DFT results

compound, space group, case, functional, remark, result
Ge, "Fd-3m, no. 227", "ordered alloy with B on 1 of 16 Ge sites, neutral Ge15B cell of symmetry F-43m, in shear on (111) along [11-2], other stresses relaxed", r2SCAN meta-GGA, -, strain normal to the plane (at 1.4% shear strain) 0.0 %; strain normal to the plane (at 3.5% shear strain) 0.0 %; strain normal to the plane (at 7% shear strain) 0.0 %; strain normal to the plane (at 10.5% shear strain) 0.0 %; strain normal to the plane (at 14% shear strain) 0.1 %; strain normal to the plane (at 17.5% shear strain) 0.1 %
TiAl3, "I4/mmm, no. 139", "D022 structure, in shear on (001) along [010], other stresses relaxed", r2SCAN meta-GGA, -, strain normal to the plane (at 1.4% shear strain) 0.0 %; strain normal to the plane (at 3.5% shear strain) 0.1 %; strain normal to the plane (at 7% shear strain) 0.4 %; strain normal to the plane (at 10.5% shear strain) 0.9 %; strain normal to the plane (at 14% shear strain) 1.7 %; strain normal to the plane (at 17.5% shear strain) 2.5 %
BeTe, F-43m, "in shear on (111) along [-1-12], other stresses relaxed", r2SCAN meta-GGA, -, strain normal to the plane (at 21% shear strain) 2.3 %; strain normal to the plane (at 24.5% shear strain) 3.3 %; strain normal to the plane (at 28% shear strain) 4.6 %; strain normal to the plane (at 29.8% shear strain) 5.6 %; strain normal to the plane (at 30.6% shear strain) 6.2 %; strain normal to the plane (at 31.5% shear strain) 7.1 %
TaAl3, "I4/mmm, no. 139", "D022 structure, in biaxial tension in (110), equal strains in the plane, free along its normal", r2SCAN meta-GGA, past the first instability in r2SCAN, strain normal to the plane (at 14% biaxial strain) -2.8 %; strain normal to the plane (at 16% biaxial strain) -3.0 %; strain normal to the plane (at 18% biaxial strain) -3.3 %; strain normal to the plane (at 20% biaxial strain) -3.5 %; strain normal to the plane (at 22% biaxial strain) -3.7 %; strain normal to the plane (at 24% biaxial strain) -3.9 %
CdS, "F-43m, no. 216", "in shear on (111) along [1-10], other stresses relaxed", r2SCAN meta-GGA, -, strain normal to the plane (at 1.4% shear strain) 0.0 %; strain normal to the plane (at 3.5% shear strain) 0.0 %; strain normal to the plane (at 7% shear strain) -0.1 %; strain normal to the plane (at 10.5% shear strain) -0.2 %; strain normal to the plane (at 14% shear strain) -0.4 %; strain normal to the plane (at 17.5% shear strain) -0.7 %
ZrN, "Fm-3m, no. 225", "in shear on (110) along [1-10], other stresses relaxed", r2SCAN meta-GGA, -, strain normal to the plane (at 1.4% shear strain) 0.0 %; strain normal to the plane (at 3.5% shear strain) 0.2 %; strain normal to the plane (at 7% shear strain) 0.8 %; strain normal to the plane (at 10.5% shear strain) 1.7 %
RuO2, "P4_2/mnm, no. 136", "rutile-type structure, in shear on (001) along [010], other stresses relaxed", r2SCAN meta-GGA, -, strain normal to the plane (at 35.9% shear strain) -1.8 %; strain normal to the plane (at 36.8% shear strain) -2.5 %; strain normal to the plane (at 38.5% shear strain) -4.2 %
Pd2Al3, "P-3m1, no. 164", "D513 structure, in shear on (0001) along [-12-10], other stresses relaxed", r2SCAN meta-GGA, "the indices depend on the axes' setting, which may be turned 180° about c from the usual one", strain normal to the plane (at 1.4% shear strain) 0.0 %; strain normal to the plane (at 3.5% shear strain) 0.0 %; strain normal to the plane (at 7% shear strain) -0.1 %; strain normal to the plane (at 10.5% shear strain) -0.3 %; strain normal to the plane (at 14% shear strain) -0.6 %; strain normal to the plane (at 17.5% shear strain) -1.1 %
ZrS2, P-3m1, "1T polytype, in shear on (0001) along [-1100], other stresses relaxed", r2SCAN+rVV10, "the indices depend on the axes' setting, which may be turned 180° about c from the usual one", strain normal to the plane (at 1.4% shear strain) 0.0 %; strain normal to the plane (at 3.5% shear strain) 0.3 %; strain normal to the plane (at 7% shear strain) 1.0 %; strain normal to the plane (at 10.5% shear strain) 2.2 %; strain normal to the plane (at 12.2% shear strain) 3.0 %; strain normal to the plane (at 14% shear strain) 3.7 %
CuAl2, "I4/mcm, no. 140", "C16 structure, in shear on (110) along [001], other stresses relaxed", r2SCAN meta-GGA, -, strain normal to the plane (at 21% shear strain) 3.8 %; strain normal to the plane (at 22.8% shear strain) 4.3 %
TiAl, "P4/mmm, no. 123", "L10 structure, in shear on (001) along [110], other stresses relaxed", r2SCAN meta-GGA, "run without spin, though a magnetic state lies lower at the highest stress; past the first instability in r2SCAN", strain normal to the plane (at 21% shear strain) 6.2 %; strain normal to the plane (at 24.5% shear strain) 8.1 %; strain normal to the plane (at 28% shear strain) 9.8 %
CeO2, "Fm-3m, no. 225", "fluorite-type structure, in shear on (001) along [100], other stresses relaxed", r2SCAN meta-GGA, past the first instability in r2SCAN, strain normal to the plane (at 49% shear strain) 10.3 %
Mo3Si, "Pm-3n, no. 223", "Cr3Si-type structure, in shear on (001) along [110], other stresses relaxed", r2SCAN meta-GGA, -, strain normal to the plane (at 1.4% shear strain) 0.0 %; strain normal to the plane (at 3.5% shear strain) 0.0 %; strain normal to the plane (at 7% shear strain) 0.2 %; strain normal to the plane (at 10.5% shear strain) 0.4 %; strain normal to the plane (at 14% shear strain) 0.8 %; strain normal to the plane (at 17.5% shear strain) 1.2 %
Ti2AlN, "P6_3/mmc, no. 194", "MAX-phase structure, in shear on (0001) along [1-100], other stresses relaxed", r2SCAN meta-GGA, -, strain normal to the plane (at 1.4% shear strain) 0.0 %; strain normal to the plane (at 3.5% shear strain) 0.1 %; strain normal to the plane (at 7% shear strain) 0.6 %; strain normal to the plane (at 10.5% shear strain) 1.2 %; strain normal to the plane (at 12.2% shear strain) 1.5 %; strain normal to the plane (at 12.7% shear strain) 1.6 %
Hf, "P6_3/mmc, no. 194", "in shear on (0001) along [2-1-10], other stresses relaxed", r2SCAN meta-GGA, -, strain normal to the plane (at 1.4% shear strain) 0.0 %; strain normal to the plane (at 3.5% shear strain) 0.1 %; strain normal to the plane (at 7% shear strain) 0.2 %; strain normal to the plane (at 10.5% shear strain) 0.5 %; strain normal to the plane (at 14% shear strain) 0.8 %; strain normal to the plane (at 17.5% shear strain) 1.1 %
Si2N2O, "Cmc2_1, no. 36", "sinoite structure, axes c < b < a, in shear on (100) along [001], other stresses relaxed", r2SCAN meta-GGA, -, strain normal to the plane (at 34.1% shear strain) -4.5 %; strain normal to the plane (at 35% shear strain) -5.4 %
Ru, "Fm-3m, no. 225", "under a constant hydrostatic pressure of 8 GPa, in shear on (111) along [11-2], other stresses relaxed, stress and strain counted from the hydrostatic state", r2SCAN meta-GGA, -, strain normal to the plane (at 1.4% shear strain) 0.0 %; strain normal to the plane (at 3.5% shear strain) 0.1 %; strain normal to the plane (at 7% shear strain) 0.2 %